First-principles data

[DFT-r2SCAN] amorphous In-Ga-Zn-O (In:Ga:Zn = 4:2:3), O atom (bonded to 1 In and 2 Ga; 3.16 Å from the defect) at an O vacancy holding two H (charge 0; as two H on metals; the missing O was bonded to 2 In and 2 Ga; nearest metals Ga at 1.7 Å, Ga at 2.2 Å, In at 2.4 Å, In at 2.4 Å and Zn at 3.6 Å) (remark: such values missed their lab check; a learned potential made the glass): nuclear quadrupole coupling constant C_Q of ¹⁷O = 5.99 MHz, η_Q = 0.19
[r2SCAN with semicore states] reduced-density amorphous InGaZnO4 (ρ = 5.24 g cm⁻³), O atom (bonded to 2 Ga and 1 Zn at 1.85 to 1.99 Å), pristine structure from quench run 8 (remark: such values missed their lab check; a learned potential made the glass): nuclear quadrupole coupling constant C_Q of ¹⁷O = 3.97 MHz
[r2SCAN with semicore states] amorphous In-Ga-Zn-O (In:Ga:Zn = 5:1:3), O atom (bonded to 3 In and 1 Ga at 1.85 to 2.34 Å), pristine structure from quench run 1 (remark: such values missed their lab check; a learned potential made the glass): nuclear quadrupole coupling constant C_Q of ¹⁷O = 2.51 MHz